Calculated properties

| Formula | Space group | Case | Method | Calculated smallest direct gap [eV] |
|---|---|---|---|---|
| SrTeO4 | Pbcn, orthorhombic | (100) slab, 8.4 Å thick | HSE06 hybrid DFT | 3.233 |